Simulation summary

PBEsol run on magnesium zinc oxide (Mg2ZnO3) (#164), biaxial ε∥ = -0.5%, (11-20) plane finished: orientationally averaged effective hole mass (harmonic average) = 1.066 m0, strain energy per atom = 0.621 meV per atom, mean biaxial stress (tension positive) = -1.820 GPa